Mg2Zn2SiGeO8 (space group Cm) by rigid-ion Morse (force field) -> shear modulus (Hill average) 33.46 GPa, Young's modulus (Hill average) 90.77 GPa, highest zone-centre vibration of the computed cell 889.7 cm⁻¹, energy of mixing from MgZnGeO4 and MgZnSiO4 in the C2/m structure 0.275 meV/atom, Poisson's ratio (Hill average) 0.356, longitudinal speed of sound in a polycrystal 5.818 km/s
Si₃C₂Ge (space group Imm2) by PET-OMAD-S (machine-learned potential) -> shear modulus (Hill average) 106.7 GPa, Young's modulus (Hill average) 259.4 GPa
In2Ga3AsN4 (space group P1) by PET-MAD-S 1.6 (machine-learned potential) -> shear modulus (Hill average) 68.68 GPa, Young's modulus (Hill average) 175.9 GPa, highest zone-centre vibration of the computed cell 598.3 cm⁻¹, energy of mixing from In2Ga3As5 and In2Ga3N5 in the C2 structure 132.0 meV/atom, Poisson's ratio (Hill average) 0.280, Vickers hardness (empirical estimate) 10.37 GPa
Cu3Au-type Cu₃Pt by EAM (force field) -> shear modulus (Hill average) 51.71 GPa, Young's modulus (Hill average) 140.3 GPa, energy of mixing from Cu and Pt in the Fm-3m structure -105.9 meV/atom, Poisson's ratio (Hill average) 0.357, longitudinal speed of sound in a polycrystal 4.135 km/s, transverse speed of sound in a polycrystal 1.952 km/s
TiWAl2Sn2 (space group Cc) by PET-OMAD-S (machine-learned potential) -> shear modulus (Hill average) 45.50 GPa, Young's modulus (Hill average) 116.8 GPa, highest zone-centre vibration of the computed cell 328.0 cm⁻¹, Poisson's ratio (Hill average) 0.284, longitudinal speed of sound in a polycrystal 4.512 km/s, transverse speed of sound in a polycrystal 2.478 km/s
TiGeN₂O (space group Cc) by MACE-MPA-0+D3(BJ) (machine-learned potential) -> shear modulus (Hill average) 31.29 GPa, Young's modulus (Hill average) 73.82 GPa, Poisson's ratio (Hill average) 0.180, longitudinal speed of sound in a polycrystal 4.712 km/s, transverse speed of sound in a polycrystal 2.944 km/s, elastic Debye temperature 390.4 K
Al₂NP (space group R3m) by MACE-MPA-0+D3(BJ) (machine-learned potential) -> shear modulus (Hill average) 51.19 GPa, Young's modulus (Hill average) 133.7 GPa, elastic constant C11 172.3 GPa, elastic constant C12 76.49 GPa, elastic constant C13 71.48 GPa, elastic constant C33 268.8 GPa
Ti₆CN₅ (space group P2/m) by GFN1-xTB (tight binding) -> shear modulus (Hill average) 108.5 GPa, Young's modulus (Hill average) 283.0 GPa
InGaPAs (space group P3m1) by PBE (remark: doubtful) -> shear modulus (Hill average) 29.42 GPa, Young's modulus (Hill average) 75.45 GPa, elastic constant C11 94.17 GPa, elastic constant C12 44.49 GPa, elastic constant C13 28.40 GPa, elastic constant C33 129.6 GPa
Hf₂Ti₂NbC₃N₂ (space group Imm2) by SevenNet-0 (machine-learned potential) -> shear modulus (Hill average) 139.7 GPa, Young's modulus (Hill average) 358.6 GPa, highest zone-centre vibration of the computed cell 617.2 cm⁻¹, energy of mixing from Hf2Ti2NbN5 and Hf2Ti2NbC5 in the Imm2 structure -64.08 meV/atom, Poisson's ratio (Hill average) 0.283, longitudinal speed of sound in a polycrystal 7.145 km/s
InGaAl2Sb4 (space group Pm) by PBEsol -> shear modulus (Hill average) 26.24 GPa, Young's modulus (Hill average) 67.04 GPa, Poisson's ratio (Hill average) 0.278, Vickers hardness (empirical estimate) 3.962 GPa, longitudinal speed of sound in a polycrystal 4.147 km/s, transverse speed of sound in a polycrystal 2.301 km/s
WRuO₄ (space group Cmmm) by PET-MAD-S 1.6 (machine-learned potential) -> shear modulus (Hill average) 96.12 GPa, Young's modulus (Hill average) 253.6 GPa